Computed values

Task: estimate the r2SCAN+rVV10 result for As20Sb40Te40 glass (remark: a learned potential made the glass).
Answer: mean Born charge (As) -0.46 e, mean Born charge (Sb) 2.55 e and mean Born charge (Te) -2.33 e